Computed values

r2SCAN predicts that an O atom (bonded to 3 In and 1 Ga; 3.66 Å from the defect) at interstitial H (charge -1; as H on metal; nearest metals Ga at 1.6 Å, Ga at 2.3 Å, In at 2.5 Å, Ga at 3.0 Å and Ga at 3.2 Å) in amorphous InGaZnO4 (cooled at 270 K/ps) (remark: not checked against measurements; a learned potential made the glass; usually not the lowest form at this charge; without the cell's charged background, about 0.2 eV higher per unit of positive charge; with the core hole its sign may differ) has an initial-state O 1s binding energy relative to the average for oxygen in the defect-free film of 0.90 eV and an O 1s binding energy shift in the initial-state approximation, relative to the same atom without the defect of -0.10 eV.